Crystal & System & Theory & Remark & Greatest depth of the H (below the host's highest atom, negative above it) [Å] & Closest approach of the projectile to any F atom [Å] & Closest approach of the projectile to any O atom [Å] & Closest approach of the projectile to any Si atom [Å] & Greatest recoil energy of any of the slab's O atoms [eV] & Greatest recoil energy of any of the slab's Si atoms [eV] \\
\hline
amorphous SiO$_{2}$ with fluorine, reconstructed & one impact of a neutral 25 eV H atom, impacting along the normal, with in-plane distances of 0.56 Å from F (1.4 Å below the surface top) and 0.92 Å from Si (2.3 Å below the surface top), at 0 K & r²SCAN molecular dynamics & one trajectory, not a mean; a learned potential made the glass & 3.42 & 0.68 & 0.58 & 0.85 & 3.53 & 1.54 \\